1. 4H-SiC crystal grown in hydrogen (10^−1 bar, 1725 °C, anion share 1) with Al incorporated at 10^20.5 cm⁻³: VASP (PBEsol with hybrid band edges) (remark: hydrogen from H2 or its compound with the anion, whichever gives it the lower chemical potential) log10 of the free hole concentration p in cm⁻³ 17.77, acceptor energy level 0.354 eV, supersaturation Δμ 0.512 eV
2. Ge grown at 700 °C and doped with Ga to 10^20.3 cm⁻³: our DFT code (r2SCAN) log10 of the free hole concentration p in cm⁻³ 20.30
3. aluminum-doped 4H-SiC with a doping concentration of 10^20 cm⁻³, annealed at 1200 °C after growth at 1800 °C, an anion share of 0.5 and a hydrogen pressure of 10^−1 bar: VASP (PBEsol) (remark: hydrogen from H2 or its compound with the anion, whichever gives it the lower chemical potential) log10 of the free hole concentration p in cm⁻³ 19.40, acceptor energy level 0.160 eV, supersaturation Δμ -0.241 eV
4. zinc-doped InAs containing 47 mol% GaAs, with a dopant concentration of 10^17.98 cm⁻³, grown at 700 °C and anion share 0.58: VASP (PBEsol with hybrid band edges) log10 of the free hole concentration p in cm⁻³ 17.92, acceptor energy level 0.0190 eV, compensating charge density (log10 of the value in cm⁻³) 14.84, log10 of the solubility limit in cm⁻³ 20.11, supersaturation Δμ -0.694 eV
5. SnSe:Na (N_Na = 10^19.58 cm⁻³, T_growth = 450 °C, anion share = 1): VASP (PBEsol with hybrid band edges) log10 of the free hole concentration p in cm⁻³ 19.58, compensating charge density (log10 of the value in cm⁻³) 14.62, supersaturation Δμ -0.115 eV
6. Si grown at 900 °C and doped with B to 10^20.16 cm⁻³: VASP (PBEsol with hybrid band edges) log10 of the free hole concentration p in cm⁻³ 20.16, compensating charge density (log10 of the value in cm⁻³) 13.45, log10 of the solubility limit in cm⁻³ 19.36, supersaturation Δμ 0.387 eV
7. ZnTe:Li (N_Li = 10^20 cm⁻³, T_growth = 1000 °C, anion share = 0.98): VASP (PBEsol) log10 of the free hole concentration p in cm⁻³ 19.99, acceptor energy level 0.0447 eV, log10 of the solubility limit in cm⁻³ 21.12, supersaturation Δμ -0.305 eV
8. diamond (C), doped with 10^20.1 cm⁻³ B, grown at 1700 °C: VASP (PBEsol) log10 of the free hole concentration p in cm⁻³ 19.77, supersaturation Δμ -0.200 eV
9. AlAs with 30% GaAs, doped with 10^19.28 cm⁻³ Be, grown at 590 °C with anion share 0.7: VASP (PBEsol with hybrid band edges) log10 of the free hole concentration p in cm⁻³ 18.25, acceptor energy level 0.0543 eV, supersaturation Δμ 0.0194 eV
10. beryllium-doped GaAs containing 32 mol% AlAs, with a dopant concentration of 10^18.5 cm⁻³, grown at 900 °C and anion share 0.5: our DFT code (r2SCAN) log10 of the free hole concentration p in cm⁻³ 18.41, compensating charge density (log10 of the value in cm⁻³) 12.59, log10 of the solubility limit in cm⁻³ 20.43, supersaturation Δμ -0.913 eV
11. crystal of GaAs with zinc doping of 10^20.7 per cm³, thermally annealed at 500 °C following 1000 °C growth at anion share 0.83 under hydrogen at 10^−2 bar: VASP (PBEsol with hybrid band edges) log10 of the free hole concentration p in cm⁻³ 20.37, log10 of the solubility limit in cm⁻³ 20.49, supersaturation Δμ 0.0604 eV
12. GaAs:Be (N_Be = 10^19.5 cm⁻³, T_growth = 900 °C, anion share = 0.4): VASP (PBEsol with hybrid band edges) log10 of the free hole concentration p in cm⁻³ 19.50, compensating charge density (log10 of the value in cm⁻³) 16.33, supersaturation Δμ -0.250 eV
13. WS2, doped with 10^18 cm⁻³ Ta, grown at 650 °C with anion share 0.3: our DFT code (r2SCAN) log10 of the free hole concentration p in cm⁻³ 17.55, supersaturation Δμ -0.996 eV
14. crystal of CuI with zinc doping of 10^15 per cm³, thermally annealed at 200 °C following 225 °C growth at anion share 0.85 under hydrogen at 10^−3 bar: HSE (33% exact exchange) defect energies with mass action (remark: hydrogen from H2 or its compound with the anion, whichever gives it the lower chemical potential) log10 of the free hole concentration p in cm⁻³ 20.27
15. MgTe with 10% ZnTe, doped with 10^15.6 cm⁻³ N, grown at 300 °C with anion share 0.7 and 10^0 bar of hydrogen: VASP (PBEsol) log10 of the free hole concentration p in cm⁻³ 12.92, supersaturation Δμ 0.136 eV
16. niobium-doped WSe2 containing 30 mol% WS2, with a dopant concentration of 10^20.7 cm⁻³, grown at 950 °C and anion share 0.9: our DFT code (r2SCAN) log10 of the free hole concentration p in cm⁻³ 20.70, acceptor energy level 0.0905 eV, supersaturation Δμ -0.0135 eV
17. ZnSe:Li (N_Li = 10^15.87 cm⁻³, T_growth = 1000 °C, anion share = 1): VASP (PBEsol with hybrid band edges) log10 of the free hole concentration p in cm⁻³ 15.86, log10 of the solubility limit in cm⁻³ 20.82, supersaturation Δμ -1.31 eV
18. Si, doped with 10^20.55 cm⁻³ Ga, grown at 1200 °C: VASP (PBEsol with hybrid band edges) log10 of the free hole concentration p in cm⁻³ 20.53, supersaturation Δμ 0.312 eV
19. MoTe2:Sb (N_Sb = 10^15.8 cm⁻³, T_growth = 800 °C, anion share = 0.4): VASP (PBEsol) log10 of the free hole concentration p in cm⁻³ 15.78, supersaturation Δμ -0.852 eV
20. MoSe2:Nb (N_Nb = 10^19.7 cm⁻³, T_growth = 1100 °C, anion share = 0.7): our DFT code (r2SCAN) log10 of the free hole concentration p in cm⁻³ 19.48, acceptor energy level 0.0840 eV, log10 of the solubility limit in cm⁻³ 21.01, supersaturation Δμ -0.768 eV
21. crystal of AlSb with zinc doping of 10^18.5 per cm³, thermally annealed at 350 °C following 530 °C growth at anion share 0.5 under hydrogen at 10^−3 bar: HSE (33% exact exchange) defect energies in mass action log10 of the free hole concentration p in cm⁻³ 18.44, compensating charge density (log10 of the value in cm⁻³) 12.47, supersaturation Δμ -0.316 eV
22. GaSb:Ge (N_Ge = 10^19 cm⁻³, T_growth = 700 °C, anion share = 0): VASP (PBEsol with hybrid band edges) log10 of the free hole concentration p in cm⁻³ 19.23, acceptor energy level 0.0104 eV, supersaturation Δμ -0.595 eV
23. CuBr:Na (N_Na = 10^16.5 cm⁻³, T_growth = 120 °C, anion share = 1): HSE (33% exact exchange) defect energies in mass action log10 of the free hole concentration p in cm⁻³ 18.74, log10 of the solubility limit in cm⁻³ 13.26, supersaturation Δμ 0.253 eV
24. GaSe, doped with 10^18.1 cm⁻³ Cd, grown at 900 °C with anion share 0.94: HSE06 defect energies in mass action log10 of the free hole concentration p in cm⁻³ 16.42, compensating charge density (log10 of the value in cm⁻³) 16.06, supersaturation Δμ 0.247 eV